tantalum (Ta) [Im-3m], kink in a ledge lying along [1-11] on the (110) surface plane, unreconstructed, from vicinal (13 11 -4) and (11 7 -2) surfaces, kink spacings 9.5 and 7.6 Å, terrace widths 9.6 and 9.0 Å, averaged over the two kink types
functional: PBEsol
remark: the same calculation in r2SCAN+rVV10 missed its lab check; not converged with the slab's thickness or the k-mesh
formation energy per kink: 147 meV
inverse linear density of thermal kinks estimated at 25 °C with no kink–kink interaction: 43 nm
inverse linear density of thermal kinks estimated at 200 °C with no kink–kink interaction: 5.5 nm
inverse linear density of thermal kinks estimated at 400 °C with no kink–kink interaction: 2.1 nm

NbN [P-6m2], Rh migration by the vacancy mechanism, on Nb's site, paired with a vacancy of Nb
functional: PBEsol on r2SCAN geometries
remark: the same calculation in r2SCAN missed its lab check
extrinsic diffusion activation energy (fixed vacancy concentration): 2.20 eV

Ir(111) with no preadsorbed species, band of the antisymmetric C-H stretch of CH3 bonded to Ir (2 modes per cell) at the reacting site before the step Me* + H* → CH4 (earlier: CH4 dissociates at a bond to H), A_cell = 1.0 nm²
functional: rev-vdW-DF2
remark: not checked against measurements
infrared intensity per cell for polarization perpendicular to the surface: 0.0 km/mol

BN [F-43m], S on N's site next to a vacancy of B, charge +1, spin 1/2, about Cs symmetry, nucleus: S with 3 B at 1.88 to 1.89 Å, part of the defect, 2.37 Å from the atom with the most spin
functional: HSE06
remark: may be spin-contaminated; the isotropic part lacks core polarization
³³S HFC tensor principal component (smallest in magnitude): 43.5 MHz
principal component of A(³³S) with the second-largest magnitude: 58.4 MHz
largest-magnitude principal value of the ³³S hyperfine tensor: 81.8 MHz

baddeleyite (zirconium dioxide), O vacancy complexed with Nb replacing Zr, charge -1, spin 1, on the O site with 4 Zr at a mean 2.21 Å, about C1 symmetry, nucleus: Zr with 6 O at 2.01 to 2.32 Å, 3.3 Å from the atom with the most spin
functional: HSE06
remark: not checked against measurements
quadrupole interaction constant eQV_zz/h for zirconium-91: -26.1 MHz
ηQ: 0.83

anatase titanium dioxide, Mg replacing Ti, net magnetization 1 μB (q = +1), 0 μB (q = 0)
functional: HSE06
remark: the same atoms are lower as another defect; from an extrapolated curve; such barriers missed their lab check, and real ones can be far lower
Eb (Marcus), electron capture, q = +1: 0.37 eV

reaction CH3C(O)OOH + SiH3(NH2) → CH3COOH + SiH2(OH)(NH2) in aqueous solution, undissociated species, c = 1 mol/L, pure H2O as implicit solvent only
functional: ωB97M-V/SMD//B3LYP-D4
remark: checked against only a few measurements
reaction free energy at 25 °C: -442.9 kJ mol⁻¹
Eel(products) − Eel(reactants): -449.8 kJ mol⁻¹

non-crystalline In–Ga–Zn oxide with [In]:[Ga]:[Zn] = 2:1:3, O atom (bonded to 3 In; 2.97 Å from the defect) at an O vacancy (charge +2; the missing O was bonded to 3 In and 1 Ga; nearest metals In at 2.2 Å, In at 2.3 Å, In at 2.5 Å, Ga at 2.6 Å and Ga at 3.1 Å)
functional: LAK on r2SCAN geometries
remark: such values missed their lab check; a learned potential made the glass
oxygen-17 quadrupolar coupling C_Q: 4.79 MHz

amorphous In2O3, O atom (bonded to 4 In; 2.47 Å from the defect) at interstitial H (charge -1; as H on metal; nearest metals In at 1.7 Å, In at 2.2 Å, In at 2.6 Å, In at 2.8 Å and In at 2.9 Å)
functional: LAK on r2SCAN geometries
remark: such values missed their lab check; a learned potential made the glass; usually not the lowest form at this charge
oxygen-17 quadrupolar coupling C_Q: 1.17 MHz

amorphous Al2O3 on amorphous InGa3Zn2O8, O atom (bonded to 2 Ga at 1.85 Å and 1 Zn at 1.92 Å; 2.8 Å from the defect's centre; 1.4 Å into the amorphous InGa3Zn2O8 from the interface) at interstitial O (charge -2; 0.8 Å into the amorphous InGa3Zn2O8 from the interface) in a stack
functional: r2SCAN ΔSCF on HSE06 geometries
remark: atoms' shifts narrowly missed their lab check; one small model of the interface; includes a wider rearrangement of the stack; atoms move off their sites
O 1s CLS vs. mean BE inside defect-free a-InGa3Zn2O8: -0.96 eV

SnS-type SiGeSeTe monolayer with an upper Si–Te sublayer and a lower Ge–Se sublayer, structural relaxation initialized in a polar state
functional: r2SCAN+rVV10
remark: not checked against measurements; another form is lower than the polar one
lattice constant along the armchair direction: 4.369 Å
zigzag lattice constant: 3.969 Å
thickness between the outermost atomic planes: 2.68 Å
metal off-centring along the armchair axis: 0.418 Å
electrostatic potential difference (top vacuum minus bottom vacuum): -0.180 V

clean 2×1-reconstructed Si0.5Ge0.5(001) surface, gain peak (mostly the Si-H stretch of SiH3 bonded to Si; the lower in wavenumber of 2 such) in the infrared difference spectrum (after less before, reacting groups only, field normal to the surface, 20 cm-1 line width) of the step Si2H6(g) → Si2H5* + H* (at the two atoms of one dimer (bare Si and bare Si)), A_cell = 2.5 nm²
functional: r2SCAN+rVV10
remark: the product may have lower forms
wave number (harmonic): 2156 cm-1

cell of 16 BaO formula units in the NaCl structure with 1 Mg substituting for Ba, unstressed R3m cell, pseudocubic setting a ≤ b ≤ c, monodomain, constant strain, 0 K
functional: LDA
remark: the same calculation in r2SCAN+rVV10 missed its lab check; the cell is polar, so this may be a frozen ferroelectric's response
Tr(ε_static)/3: 45.7
static dielectric constant along a: 45.7
static permittivity εb: 45.7
c-axis static κ: 45.7

molybdenum (Mo) [Im-3m], brittle cleavage along a (100) sheet of Bi solutes occupying Mo lattice sites, Γ_Bi = 2.52 nm⁻² (1 per 4 primitive 2D cells), cell charge q = 0, cleaved between atomic planes spaced by 1.58 Å
functional: r2SCAN
remark: not checked against measurements; r2SCAN probably overstates the clean faces' magnetism
change in rigid work of separation per Bi atom relative to the pure crystal: -3.96 eV
maximum traction under rigid separation: 33.7 GPa
change in peak cohesive stress (σ_max − σ_max,pure)/σ_max,pure: -21.3 %

second intermediate in the aqueous cleavage of the Si-Si bond of SiF3-SiF3 (a cluster model of silicon) by HF, 3 further explicit waters, etchant at 1 mol/L, associative path; at this point: with the bond broken and a new group on the center
functional: ωB97M-V/SMD//B3LYP-D4
IAO partial charge of the central Si: 2.17 e
charge of the departing Si atom in the intrinsic atomic orbital basis: 1.13 e

intermetallic IrAl [Pm-3m], Nb replacing Ir
functional: RPBE on r2SCAN geometries
atomic magnetic moment of niobium: 0.31 μ_B

a-GaZnO (Ga:Zn = 1:5), Zn atom (bonded to 5 O at 2.01 to 2.24 Å), pristine, quenched model 3
functional: HSE06 on r2SCAN geometries
remark: such values missed their lab check; a learned potential made the glass
⁶⁷Zn NMR quadrupolar coupling parameter C_Q: 9.2 MHz

gaseous CrF2, name: chromium difluoride
functional: binary-encounter-Bethe (BEB) theory on G0W0 levels//ωB97X-D3(BJ)
remark: not checked against measurements
σ_max (total electron-impact ionization): 6.32 Å²
electron energy at the ionization cross section maximum: 110 eV

baddeleyite-type hafnia, H interstitial defect complexed with Ba replacing Hf, global-minimum configuration found for each charge state
functional: r2SCAN
remark: not checked against measurements
relaxation volume at charge -3, Fermi level at the top of the valence band: 24.5 Å^3
ΔV_rel (q = -3, EF = EC): 21.9 Å^3
strain derivative of the defect formation energy, dE_f/dε, for biaxial tension in the (001) plane, q = -3, EF at the VBM: -370 meV/%
strain sensitivity of the charged-state formation energy at the VBM, q = -3, uniaxial tensile stress along [100], signed per unit tensile strain: -209 meV/%

rearranged form of amorphous Si3N4 with NH2 and NH, one impact of a neutral 25 eV H atom, incident along the normal, on a line that passes 1.12 Å from N 4.2 Å below the top and 0.41 Å from Si 5.2 Å below the top, slab at 0 K, depths below the host's highest atom, negative above it
functional: r2SCAN molecular dynamics
remark: one trajectory, not a mean; a learned potential made the glass
distance between the projectile and the closest atom at time 33.6 fs: 3.02 Å

Cd-substituted InAlP2 (P-4m2, 12.5% of the Al sublattice, dopant concentration 1.4×10²¹ cm⁻³), ordered alloy phase, periodic dopants in the neutral charge state, undoped r2SCAN lattice vectors, spin-orbit effects omitted
functional: HSE06 on r2SCAN geometries
remark: this method missed its lab check
optical effective mass along c of the undoped host in the rigid-band approximation at the same hole concentration: 0.690 m0
rigid-band in-plane (⊥ c) optical effective mass of the undoped host at the same hole density: 0.656 m0

reaction 2 MoCl4(g) + 8/3 (CH3)3CNH2(g) → Mo2N(s) + 8/3 CH3C(CH2)CH3(g) + 5/6 N2(g) + 8 HCl(g)
functional: rev-vdW-DF2
remark: this method missed its lab check, putting depositions too far uphill
electronic contribution to the reaction energy: 3.89 eV
Gibbs free energy of reaction at 200 °C and 1 bar partial pressure of each gas: -1.49 eV
Gibbs free energy of reaction at 300 °C and 1 bar partial pressure of each gas: -2.40 eV
Gibbs free energy of reaction at 400 °C and 1 bar partial pressure of each gas: -3.32 eV

the aqueous cleavage of the Si-O bond of Si(OH)F2-OSiH3 (a cluster model of SiO2) by acid hydrolysis with H3O⁺, 1 further explicit water, etchant at 1 mol/L, associative path
functional: r2SCAN-D4/SMD//B3LYP-D4
remark: this method missed its lab check; with so few waters the barrier may be far off
activation free energy at 25 °C (largest rise from the reactants or any earlier minimum): 104.1 kJ mol⁻¹
log10 of the reaction rate per bond in 1/s from the Eyring equation at 25 °C with 1 M etchant: -5.4

OH-terminated 4H-SiC(0001) (one OH per surface Si atom), band of the Si-O stretch of OH bonded to Si (mixed with the rock of CH3 bonded to Si; 2 modes per cell) at the reacting site after the step O-H* + SiMe3(NMe2) → O-SiMe3* + HNMe2, A_cell = 1.0 nm²
functional: r2SCAN+rVV10
remark: an idealized termination; the product may have lower forms
intensity-weighted average harmonic wavenumber: 868 cm-1
harmonic wavenumber with deuterium substituted for hydrogen: 810 cm-1